{"compound": "bare W(110)", "system": "reaction Ru(tmm)(CO)3 → Ru(tmm)(CO)3* (between the inhibitors; Ru(tmm)(CO)3 = tricarbonyl(trimethylenemethane)ruthenium) at a full inhibitor layer of ethanol (bound by EtOH → C2H5O* + ½ H2; 6.7 per nm²), less one molecule per cell,, 1.48 nm² cell", "method": "optB88-vdW//r2SCAN+rVV10", "remark": "not checked against measurements; a structure isn't fully relaxed; the inhibitors move aside, over an unknown barrier; the reference layer relaxed to a lower form; the top may be a constrained point on the way into the layer", "energy of the transition state with respect to the separated reactants [eV]": 1.20, "activation energy from the adsorbed state [eV]": 1.60}
{"compound": "(0001) surface of β-Si3N4 terminated by NH2 (6.0 nm⁻²) and NH (6.0 nm⁻²)", "system": "etch step (*N)2(*NH)Si(SH) + HF(g) + H2O(g) → (*N)2(*NH)SiF + H2O(g) + H2S(g) (HF replacing SH, with H2O as the proton's relay), 1.50 nm² surface cell", "method": "RPBE//r2SCAN+rVV10", "remark": "r2SCAN+rVV10 missed its lab check on barriers; a barrierless path may exist; a higher saddle may lie on the way", "energy of the transition state with respect to the infinitely separated reactants [eV]": 1.39, "reverse barrier height measured from the adsorbed product state [eV]": 2.44}
{"compound": "pristine Cu(111)", "system": "reaction [C8H17S]* + Ru(tmm)(CO)3 → [C8H17S]Ru(tmm)(CO)2* + CO (Ru(tmm)(CO)3 = tricarbonyl(trimethylenemethane)ruthenium) at a full inhibitor layer of 1-octanethiol (bound by OctSH → C8H17S* + ½ H2; 6.1 per nm²), 1.48 nm² supercell", "method": "rev-vdW-DF2//r2SCAN+rVV10", "remark": "not checked against measurements; from a constrained structure, not a true saddle", "energy of the transition state with respect to the separated reactants [eV]": 9.25, "activation energy from the adsorbed state [eV]": 9.53}
{"compound": "a-SiO2 (4.1 OH/nm²)", "system": "reaction [C6H4N3]* + Hf(NMe2)4 → NMe2* + [C6H4N3]Hf(NMe2)3 (Hf(NMe2)4 = tetrakis(dimethylamido)hafnium) at a full inhibitor layer of benzotriazole (bound by benzotriazole + OH* → C6H4N3* + H2O; 2.1 per nm²), 1.45 nm² supercell", "method": "rev-vdW-DF2//r2SCAN+rVV10", "remark": "not checked against measurements; an unconfirmed saddle; one patch of a glass that a learned potential made; the slab has a lower form", "energy of the transition state with respect to the separated reactants [eV]": 0.21, "activation energy from the adsorbed state [eV]": 0.99}
{"compound": "pristine Mo(110)", "system": "reaction Mo(CO)6 → Mo(CO)5* + CO* at a full inhibitor layer of methanesulfonic acid (bound by MeSO3H → CH3SO3* + ½ H2; 5.9 per nm²), 1.54 nm² supercell", "method": "r2SCAN+rVV10", "remark": "not checked against measurements; from a constrained structure, not a true saddle; the inhibitors move aside, over an unknown barrier", "energy of the transition state with respect to the separated reactants [eV]": 5.81, "activation energy from the adsorbed state [eV]": 6.30, "transition-state destabilization by the inhibitor (positive if raised), inhibited minus uninhibited surface at their respective best sites [eV]": 11.12}
{"compound": "model native oxide of Cu: Cu2O(100), bridging OH coverage 5.6 per nm²", "system": "reaction [C4H9O3P]H* + Hf(NMe2)4 → [C4H9O3P]Hf(NMe2)3* + HNMe2 (Hf(NMe2)4 = tetrakis(dimethylamido)hafnium) at a full inhibitor layer of butylphosphonic acid (bound by BuPO3H2 + OH* → PC4H10O3* + H2O; 5.6 per nm²), less one molecule per cell,, 1.43 nm² supercell", "method": "optB88-vdW//r2SCAN+rVV10", "remark": "not checked against measurements; a higher saddle may lie on the way; a surface atom is drawn up, over an unknown barrier; includes a rearrangement of the surface; the reference layer relaxed to a lower form; the top may be a constrained point on the way into the layer", "energy of the transition state with respect to the separated reactants [eV]": 1.45}
{"compound": "bare Ru(0001)", "system": "reaction Ru(EtCp)2 → C14H17Ru* + H* (by C-H scission; Ru(EtCp)2 = bis(ethylcyclopentadienyl)ruthenium) at a full inhibitor layer of pivalic acid (bound by tBuCOOH → C5H9O2* + ½ H2; 3.8 per nm²), 1.57 nm² cell", "method": "optB88-vdW//r2SCAN+rVV10", "remark": "not checked against measurements; an unconfirmed saddle; the inhibitors move aside, over an unknown barrier", "energy of the transition state with respect to the separated reactants [eV]": 0.55, "activation energy from the adsorbed state [eV]": 1.41, "transition-state destabilization by the inhibitor (positive if raised), inhibited minus uninhibited surface at their respective best sites [eV]": 2.23}
{"compound": "a-Al2O3 (7.2 OH/nm²)", "system": "reaction O-[C4H12NSi]* + MoF6 → O-MoF5* + [C4H12NSi]F at a full inhibitor layer of bis(dimethylamino)dimethylsilane (bound by SiMe2(NMe2)2 + H* → SiC4H12N* + C2H7N; 1.8 per nm²), less one molecule per cell,, 1.11 nm² supercell", "method": "HSE06-D3(BJ)//r2SCAN+rVV10", "remark": "not checked against measurements; from a constrained structure, not a true saddle; one patch of a glass that a learned potential made; the slab has a lower form", "energy of the transition state with respect to the separated reactants [eV]": 0.06, "activation energy from the adsorbed state [eV]": 1.14}
{"compound": "clean TiN(100) surface", "system": "reaction [C2H3O2]* + WCl5 → Cl* + [C2H3O2]WCl4* at a full inhibitor layer of acetic acid (bound by AcOH → C2H3O2* + ½ H2; 5.6 per nm²), 1.78 nm² supercell", "method": "rev-vdW-DF2//r2SCAN+rVV10", "remark": "not checked against measurements; an unconfirmed saddle", "energy of the transition state with respect to the separated reactants [eV]": -0.14}
{"compound": "a-HfO2 (6.7 OH/nm²)", "system": "reaction O-[C6H11]* + HfCl4 → O-HfCl3* + [C6H11]Cl at a full inhibitor layer of 3-hexyne (bound by hexyne + H* → C6H11*; 2.5 per nm²), less one molecule per cell,, 1.19 nm² supercell", "method": "r2SCAN+rVV10", "remark": "not checked against measurements; one patch of a glass that a learned potential made", "energy of the transition state with respect to the separated reactants [eV]": 0.03, "activation energy from the adsorbed state [eV]": 1.85, "energy of the adsorbed products relative to the separated reactants [eV]": -0.77, "reaction energy to the fully separated products, referenced to the separated reactants [eV]": 0.09}
{"compound": "methyl-terminated OSG (SiCOH) with Me/Si = 1.0 (Si22C22O33H66 cell)", "system": "reaction Si-CH3 + H2 → Si-H + CH4 of one molecule with one Si-CH3 bond, for one 1.85 Å Si–C bond selected for low transition-state energy, attacked Si coordinated by 2 O and 2 C, leaving C by 3 H and 1 Si, at 111°, 111° and 113° to the breaking bond", "method": "rev-vdW-DF2 on r2SCAN+rVV10 geometries", "remark": "barely checked against measurements; the glass is a bond-switching model; other bonds change too; probably about 0.2 eV too low, to judge by coupled cluster on molecules", "transition state energy E_TS (referenced to the free gas and pristine glass) [eV]": 2.81, "transition-state energy above the molecule's lowest state beside the bond [eV]": 2.91}